Formula; Case; Theory; Remark; Ground-state spin multiplicity
gaseous Fe(CO)3(PF3); name: tricarbonyl(trifluorophosphine)iron; ωB97M-V//ωB97X-D3(BJ); a ground state's spin is unsure; 3
gaseous Co(SiCl3)(CO)3; -; ωB97M-V//ωB97X-D3(BJ); -; 1
gaseous CoCp(C4H6)⁻; rearranged, anion of: (butadiene)(cyclopentadienyl)cobalt; ωB97M-V//ωB97X-D3(BJ); a ground state's spin is unsure; 2
gaseous TaCl2(OH)⁻; rearranged, anion of: dichloro(hydroxo)tantalum; ωB97M-V//ωB97X-D3(BJ); -; 2
gaseous Mo(GeH2Cl)Cl4; -; ωB97M-V//ωB97X-D3(BJ); -; 2
gaseous MoCl5(thf)⁺; cation of: pentachloro(tetrahydrofuran)molybdenum; ωB97M-V//ωB97X-D3(BJ); -; 1
gaseous Cr(CO)5(OH2)⁺; cation of: aquapentacarbonylchromium; ωB97M-V//ωB97X-D3(BJ); -; 2
gaseous W((CH3)3CNH)Br4; -; ωB97M-V//ωB97X-D3(BJ); -; 2
gaseous Ni(CH3O)2; -; ωB97M-V//ωB97X-D3(BJ); -; 3
gaseous Mo(OH)4Cl; -; ωB97M-V//ωB97X-D3(BJ); -; 2